First-principles data

At the r2SCAN level, orthorhombic ScSn₂TaO₆ (space group Amm2, #38) shows a hole mass (harmonic mean over directions) of 0.599 m_e.